First-principles data

With r2SCAN, we obtain for BaAl2O4 (P6322) (remark: doubtful) a hole mass (harmonic mean over directions) of 3.174 m_e.
Calculations on Li8TiSnO8 (Amm2) with LDA (remark: doubtful) yield a hole mass (harmonic mean over directions) of 2.281 m_e.